Calculated properties

Within HSE12s+SOC, Hf3S (space group R-3c) (on the lattice of Ti3S) is found to have a calculated band gap of 0.00 eV.